DFT results

TaNb3Ir4 (Pmma) by r²SCAN → average interband contribution to Im(ε) in the 800–2500 nm range 44
La3ZnIn2 (P4/mmm) by r²SCAN → average interband contribution to Im(ε) in the 800–2500 nm range 33
YMnCoSi2 (I-4m2) by r²SCAN → average interband contribution to Im(ε) in the 800–2500 nm range 29
Sr3In4Ga2 (C2/m) by r²SCAN → average interband contribution to Im(ε) in the 800–2500 nm range 28
Y3In2Al4 (C2/m) by r²SCAN → average interband contribution to Im(ε) in the 800–2500 nm range 25
PdPt2Cu (Imma) by r²SCAN → average interband contribution to Im(ε) in the 800–2500 nm range 46
Rh4Cu3 (I4/mmm) by r²SCAN → average interband contribution to Im(ε) in the 800–2500 nm range 79
HfRh5Ga4 (P4/mmm) by r²SCAN → average interband contribution to Im(ε) in the 800–2500 nm range 28
YSc2Ru2 (P4/mbm) by r²SCAN → average interband contribution to Im(ε) in the 800–2500 nm range 40
Ta4NiGa (P4/mcc) by r²SCAN → average interband contribution to Im(ε) in the 800–2500 nm range 40
NbRu2Zn (P4/mmm) by r²SCAN → average interband contribution to Im(ε) in the 800–2500 nm range 21
LaHfGe3 (P6_3/mmc) by r²SCAN → average interband contribution to Im(ε) in the 800–2500 nm range 29
SrAg4Bi2 (R-3m) by r²SCAN → average interband contribution to Im(ε) in the 800–2500 nm range 13
Mg5PdAu2In2 (P4/mbm) by r²SCAN → average interband contribution to Im(ε) in the 800–2500 nm range 65
Sr2RhAu (Amm2) by r²SCAN → average interband contribution to Im(ε) in the 800–2500 nm range 28
NdIrGe2 (Immm) by r²SCAN → average interband contribution to Im(ε) in the 800–2500 nm range 25